| crystal | space group | system | method | result | experiment |
|---|---|---|---|---|---|
| Mg4PdZn | C2/m | +0.5% uniaxial strain along [010] | PBE | near-Fermi-level density of states (DOS, window half-width ≈ 0.2 eV) 0.279 states/eV per atom | - |
| zircon-type bismuth orthovanadate | - | at 9 GPa | PBEsol | minimum optical phonon frequency ω$_{min}$ at the Γ point (imaginary modes negative) -76.40 1/cm; average high-frequency dielectric constant 6.091; directionally averaged long-wavelength refractive index 2.468; birefringence n$_{∥}$ − n$_{⊥}$ relative to the optic axis 0.380 | BiVO4 (phase not stated) at ambient pressure: refractive index 2.45 (single crystal, at 670 nm, mean refractive index) |